low-density a-InGaZnO₄ model with ρ = 4.75 g·cm⁻³, O atom (bonded to 1 In, 1 Ga and 1 Zn; to 1 In, 1 Ga and 2 Zn without the defect; 1.49 Å from the defect) at an O vacancy holding one H (charge +1; as H on metal; the missing O was bonded to 2 In and 1 Ga; nearest metals Ga at 1.9 Å, In at 2.4 Å, In at 2.9 Å, Zn at 3.3 Å and Zn at 4.0 Å) by DFT-r2SCAN (remark: not checked against measurements; a learned potential made the glass; without the cell's charged background, about 0.2 eV higher per unit of positive charge; with the core hole its sign may differ) => initial-state O 1s binding energy relative to the average for oxygen in the defect-free film 0.20 eV, initial-state O 1s core-level shift (CLS) from the same atom's binding energy in the pristine structure 0.35 eV